Simulation summary

Within r²SCAN+rVV10, Si2N3H [Cmc21] is found to have a shear modulus of 102 GPa and a Young's modulus of 234 GPa.
CdCuGaS₃ [I4̄2d, tetragonal] was studied in r²SCAN+rVV10, where its shear modulus equals 27 GPa and its Young's modulus equals 73 GPa.
Ti2SnO6 [C2/m] was studied in r²SCAN, where its shear modulus equals 79 GPa and its Young's modulus equals 207 GPa.
parawollastonite (CaO₃Si) was studied in r²SCAN, where its shear modulus equals 51 GPa and its Young's modulus equals 131 GPa.
Within r²SCAN, BaAu3Sb [Cmcm] is found to have a shear modulus of 16 GPa and a Young's modulus of 46 GPa.
Within r²SCAN, Ir₄SrTh [F4̄3m, cubic] is found to have a shear modulus of 70.5 GPa and a Young's modulus of 189 GPa.
BHo₄S₃ [Cmmm, orthorhombic] was studied in r²SCAN, where its shear modulus equals 67 GPa and its Young's modulus equals 163 GPa.
Within r²SCAN+U, FeO₃Tm [Pnma, orthorhombic] is found to have a shear modulus of 94 GPa and a Young's modulus of 243 GPa.
Within r²SCAN+rVV10, AgTe₅ [Cmcm, orthorhombic] is found to have a shear modulus of 13 GPa and a Young's modulus of 36 GPa.
GaMg₁₄Zn [P6̄m2, hexagonal] was studied in r²SCAN, where its shear modulus equals 22 GPa and its Young's modulus equals 55.8 GPa.
Within r²SCAN, Ti2In2N [R-3m] is found to have a shear modulus of 58 GPa and a Young's modulus of 148 GPa.
Within r²SCAN+rVV10, elpasolite Cl₆Cs₂LiY is found to have a shear modulus of 15 GPa and a Young's modulus of 37 GPa.
Within r²SCAN, BFe₄Tm [P6/mmm, hexagonal] is found to have a shear modulus of 93 GPa and a Young's modulus of 232 GPa.
AgAuO₂ [P2₁/c, monoclinic] was studied in r²SCAN, where its shear modulus equals 21 GPa and its Young's modulus equals 58 GPa.
Within r²SCAN, CoFeGeV [F4̄3m, cubic] is found to have a shear modulus of 94 GPa and a Young's modulus of 246 GPa.
Ni23B6 [Fm-3m] was studied in r²SCAN, where its shear modulus equals 97 GPa and its Young's modulus equals 255 GPa.
Within r²SCAN, F₂O₂PRb [Pnma, orthorhombic] is found to have a shear modulus of 9 GPa and a Young's modulus of 22 GPa.
Within r²SCAN+rVV10, INRaSr [R3̄m, rhombohedral] is found to have a shear modulus of 22 GPa and a Young's modulus of 57 GPa.
Within r²SCAN, Au2Bi3 [P63/mmc] is found to have a shear modulus of 8 GPa and a Young's modulus of 24 GPa.
Within r²SCAN, YBi(PO4)2 [I-4m2] is found to have a shear modulus of 49 GPa and a Young's modulus of 132 GPa.
Within r²SCAN, awaruite (FeNi₃) is found to have a shear modulus of 106 GPa and a Young's modulus of 272 GPa.
Ru2CrGe [Fm-3m] was studied in r²SCAN, where its shear modulus equals 149 GPa and its Young's modulus equals 372 GPa.
GeNa₄O₄ [P1̄, triclinic] was studied in r²SCAN, where its shear modulus equals 32 GPa and its Young's modulus equals 81 GPa.
Al₆CoGa₂ [P6̄2m, hexagonal] was studied in r²SCAN, where its shear modulus equals 43 GPa and its Young's modulus equals 111 GPa.
PbSnTe₂ [P4/mmm, tetragonal] was studied in r²SCAN+rVV10, where its shear modulus equals 29 GPa and its Young's modulus equals 73 GPa.
Sr2ZnMoO6 [Fm-3m] (no spin) was studied in r²SCAN, where its shear modulus equals 72.8 GPa and its Young's modulus equals 189 GPa.
P₂Ti [Pnma, orthorhombic] was studied in r²SCAN, where its shear modulus equals 96 GPa and its Young's modulus equals 234 GPa.
ordered Ge₀.₈₇₅Si₀.₁₂₅Te [Fm3̄m, cubic] was studied in r²SCAN+rVV10, where its shear modulus equals 48 GPa and its Young's modulus equals 112 GPa.
Within r²SCAN, Mg2AlCr3S8 [R-3m] is found to have a shear modulus of 37 GPa and a Young's modulus of 98 GPa.
spinel Cr₂HgO₄ was studied in r²SCAN+U, where its shear modulus equals 52 GPa and its Young's modulus equals 141 GPa.
ZnRuO4 [P2/c] was studied in r²SCAN, where its shear modulus equals 62 GPa and its Young's modulus equals 164 GPa.
Within r²SCAN, C₃HfTa₂ [Immm, orthorhombic] is found to have a shear modulus of 225 GPa and a Young's modulus of 542 GPa.